- tetragonal AgIn2Ga9 (P4/mmm), neutral In vacancy (V_In), simulation box of 24 atoms: r²SCAN-L density of states N(E) averaged over approximately E_F ± 0.4 eV 0.411 states/eV per atom
- Rb3HCl2, (11-20) film, roughly 9 Å in thickness, a {110} face of the cubic parent, outermost rubidium substituted with cesium: r²SCAN valence band maximum below the vacuum level 3.85 eV
- orthorhombic Pt3Au (Pmmm): HSE calculated band gap E_g 0.00 eV
- Fe4Co4PtNi (Amm2), (010) surface, 5.4 Å film: BLYP density of states N(E) averaged over approximately E_F ± 0.2 eV 1.181 states/eV per atom, spin polarization around the Fermi energy -67.57 %, largest local spin magnetic moment μ_spin 2.950 μB
- monoclinic SnSi6 (C2/m), neutral Si vacancy (V_Si) (site 2 of 6), 42-site supercell, μ_Sn at the Sn-rich limit: r²SCAN (remark: doubtful) energy of formation 3.37 eV
- monoclinic Sc2Zr2Fe2SiGe3 (Cm): LDA (remark: doubtful: it includes the strain energy of another functional's geometry) formation energy -0.84 eV/atom
- LaMn7O12 (Im-3), Ge substituting for Mn (4-fold site), 1 in 14: GGA-PBEsol density of states N(E) averaged over approximately E_F ± 0.4 eV 0.415 states/eV per atom, spin polarization around the Fermi energy -16.28 %, net spin magnetisation per cell 51.8 μB, largest local spin magnetic moment μ_spin 3.489 μB
- Mg3Au2In (P4/mmm), (101) surface, 12.5 Å film: r²SCAN+D3(BJ)-ATM calculated band gap E_g 0.00 eV
- monoclinic Pt5PdTe12 (C2/m): LDA (remark: doubtful: it includes the strain energy of another functional's geometry) formation energy -0.26 eV/atom
- PdAuSnSb, (11-20) film, about 8 Å thick, with In for the outermost Sn: optB88-vdW density of states N(E) averaged over approximately E_F ± 0.2 eV 0.506 states/eV per atom
- cubic ZrRh2Cu (Fm-3m), neutral Zr on the Cu site (Zr_Cu), pure-element reservoirs, 32-atom supercell: SOGGA energy of formation -1.94 eV
- rhombohedral palladium monotelluride(11-20) (R3m), 11.0 Å thin film: HSE density of states N(E) averaged over approximately E_F ± 0.2 eV 0.242 states/eV per atom
- triclinic Ag4Te11SI4 (P1), middle dopant–dopant configuration: GGA-PBEsol (remark: doubtful: it relaxed to a cell whose proportions differ from the given one's by over 8%) pair interaction energy (negative = attractive) -0.019 eV
- tetragonal Cs4RhO4(100) (I4/m), 17.2 Å thin film: r²SCAN (remark: not the ground state) largest local spin magnetic moment μ_spin 1.475 μB
- rhombohedral MgVN2(11-20) (R-3m), 4.3 Å thin film: r²SCAN largest local spin magnetic moment μ_spin 0.701 μB
- triclinic Ta2TiPt2Se10 (P1), neutral Se vacancy (V_Se) (site 3 of 10), simulation box of 30 atoms: rVV10 density of states N(E) averaged over approximately E_F ± 0.4 eV 0.429 states/eV per atom
- Mn2Fe5Al (I4/mmm), (100) surface, 7.7 Å film: HISS density of states N(E) averaged over approximately E_F ± 0.2 eV 0.200 states/eV per atom, spin polarization around the Fermi energy 30.06 %, largest local spin magnetic moment μ_spin 3.895 μB
- CsSnSb (P3m1), Se substituting for Sb, 1 in 9: LDA (remark: doubtful) net spin magnetisation per cell 0.037 μB, largest local spin magnetic moment μ_spin 0.006 μB
- orthorhombic Ge5Si9C2 (Pmm2), Ge-site As (As_Ge) (next to 1 C), site fraction 1/20: BEEF-vdW density of states N(E) averaged over approximately E_F ± 0.4 eV 0.095 states/eV per atom
- trigonal KInBr3 (P-3): r²SCAN a-axis lattice constant 8.595 angstrom, unit-cell edge length c 10.87 angstrom
- Hg4Po3Te (Pm-3m): GGA-PBEsol volume per atom 28.7 Å3/atom
- tetragonal Yb2Pd2In (P4/mbm), In-site Pb (Pb_In), site fraction 1/6: GGA-PBEsol substitution energy E_sub 0.21 eV
- tetragonal Au2Zn2In (P4/mbm), neutral In vacancy (V_In), pure-element reservoirs, 30-atom supercell: LDA (remark: doubtful: it includes the strain energy of another functional's geometry) energy of formation 1.07 eV
- Mn2FeGa (Fm-3m), (110) surface, 6.1 Å film: LDA density of states N(E) averaged over approximately E_F ± 0.2 eV 0.893 states/eV per atom, spin polarization around the Fermi energy 7.14 %, largest local spin magnetic moment μ_spin 3.524 μB
- tetragonal Nb3In (P4/mmm): PBEsol+DMFT calculated band gap E_g 0.00 eV [experiment: Nb3In (Pm-3n): band gap = 0 eV (a metal, no gap)]
- LiAgHgBr4 (I-4): HSE calculated band gap E_g 3.02 eV
- n = 3 Ruddlesden–Popper Sr4Ti3O10, O-site Br (Br_O) (site 1 of 4), 10% Br-doped: GGA-PBEsol net spin magnetisation per cell 1 μB, largest local spin magnetic moment μ_spin 0.573 μB
- tetragonal In2GaPSb2 (I-4m2): LDA calculated band gap E_g 0.00 eV
- Ni2P2O7 (C2/m), (110) surface, 9.9 Å film: vdW-DF-cx (remark: not the ground state) valence band maximum below the vacuum level 6.26 eV
- monoclinic FeRu2Ni2Cu (C2): rVV10 (remark: not the ground state) magnetization M 0.25 μ_B/atom
- Hf3TiS3Se5, sheet: vdW-DF-cx valence band maximum below the vacuum level 5.84 eV
- hexagonal La3CoGa3Ge2 (P-62m): PBEsol+DMFT calculated band gap E_g 0.00 eV